Calculated properties

GGA-PBEsol predicts that Cd2S3SeZn2 (P3m1, trigonal) (+3.6% uniaxial strain along [1-100], other dimensions held) has a mean distance to the closest neighbouring atom of 2.428 angstrom, a d_min(Zn–first shell) of 2.334 angstrom and a distance from zinc to the furthest atom in its first coordination sphere of 2.459 angstrom. PET-OMat-S (machine-learned potential) gives IrNiSi4 (P4/mmm) a lowest Γ-point phonon frequency excluding acoustic modes (imaginary reported as negative) of 122.4 cm^-1. PW91 gives RhIrO4 (Cmmm) (+2% biaxial strain in the (100) plane) a density of states within about 0.2 eV of the Fermi energy of 0.553 states/eV per atom, a strain-induced change in total energy of 15.52 meV/atom and an average in-plane stress (tensile positive) of 10.98 GPa. LDA gives Al3BiO6 (R3, rhombohedral) a mean atomic volume of 9.8 Å³/atom.